First-principles data

r2SCAN+rVV10 run on CsNaMg₂Sb₂ (space group P4mm) finished: formation enthalpy = -0.66 eV per atom
r2SCAN run on MnNi₇Bi₂As₂ (space group I4/mmm) finished: formation enthalpy = -0.10 eV per atom
r2SCAN run on Ti₂Rh₃Pt₃ (space group Pmmm) finished: formation enthalpy = -0.86 eV per atom
r2SCAN run on NiRuP₆ (space group C2/m) finished: formation enthalpy = -0.46 eV per atom
r2SCAN run on Na2SmBiS4 (space group P2/m) finished: formation enthalpy = -1.50 eV per atom
r2SCAN run on MgHf2ZrN (space group P4/mmm) finished: formation enthalpy = -0.74 eV per atom
r2SCAN+rVV10 run on (NH4)2HPO4 (space group P21/c) finished: formation enthalpy = -1.10 eV per atom [observed: formation enthalpy -1.02 eV/atom (monoclinic, 298 K)]
r2SCAN+rVV10 run on Cs₃Pm₃PuS₈ (space group R3̄m) finished: formation enthalpy = -2.07 eV per atom
r2SCAN+rVV10 run on HgAsBr (space group P2₁/m) finished: formation enthalpy = -0.27 eV per atom
r2SCAN run on TiAlSi (space group Cmcm) finished: formation enthalpy = -0.50 eV per atom
r2SCAN run on MgCr₆P₄ (space group P6̄m2) finished: formation enthalpy = -0.47 eV per atom
r2SCAN run on Ti₃PdPt₂ZnIn₂ (space group Amm2) finished: formation enthalpy = -0.67 eV per atom
r2SCAN run on Fe₂Ge (space group I4/mmm) finished: formation enthalpy = 0.02 eV per atom
r2SCAN+rVV10 run on KLiTeCl6 (space group P312) finished: formation enthalpy = -1.43 eV per atom
r2SCAN+rVV10 run on Na₃Ag₃Sb₂ (space group R3̄m) finished: formation enthalpy = -0.30 eV per atom
r2SCAN run on Sr4PdPt (space group P4/mmm) finished: formation enthalpy = -0.57 eV per atom
r2SCAN run on Ti₆GeC₃ (space group P2₁/m) finished: formation enthalpy = -0.77 eV per atom
r2SCAN+rVV10 run on Pb₂TbUS₆ (space group R3) finished: formation enthalpy = -1.38 eV per atom
r2SCAN run on Sr₃CaCu (space group P2₁/m) finished: formation enthalpy = 0.02 eV per atom
r2SCAN run on TlY(SO₄)₂ (space group P3̄m1) finished: formation enthalpy = -2.05 eV per atom
r2SCAN+U run on Cu₄OF₅ (space group P2/c) finished: formation enthalpy = -1.50 eV per atom
r2SCAN+U run on BiNi2SnO6 (space group R3) finished: formation enthalpy = -1.38 eV per atom
r2SCAN run on CaPd₂Zn₃ (space group P6/mmm) finished: formation enthalpy = -0.60 eV per atom
r2SCAN+rVV10 run on Ba₈Rh₃Au (space group R3̄m) finished: formation enthalpy = -0.27 eV per atom